Computed values

## gaseous PbMe2⁻, doublet, anion of: dimethyllead
ωB97X-D3(BJ) results
Hirshfeld charge on the Pb atom: -0.29 e
Hirshfeld charge on each methyl ligand: -0.36 e
Hirshfeld spin population on the Pb atom: 0.89
Hirshfeld spin population on each methyl ligand: 0.06

## gaseous PbBr3⁺, singlet, rearranged, cation of: lead tribromide
ωB97X-D3(BJ) results
Hirshfeld charge on the Pb atom: 0.70 e
least positive Hirshfeld charge on one Br atom: -0.11 e
most positive Hirshfeld charge on one Br atom: 0.21 e